When neutral As on the P site (As_P) in tetragonal CaNi₄AsP₂ (No. 123) (cell size N_atoms = 32) is calculated with vdW-DF3-opt1, the DOS within ~0.4 eV of EF is 0.624 states/eV per atom.
When cubic CaScZnGa(110) (No. 216) (7.3 Å thin film) is calculated with HSE06 hybrid DFT, the calculated energy band gap is 0.0 eV.